Simulation summary

gaseous Zr(SiMe3)(OMe)3, name: trimethoxo(trimethylsilyl)zirconium
functional: ωB97M-V//ωB97X-D3(BJ)
share of the vertical-ionization hole orbital not accounted for by the isolated atoms' occupied shells: 4 %
RMS radius of the vertically ionized orbital: 1.9 angstrom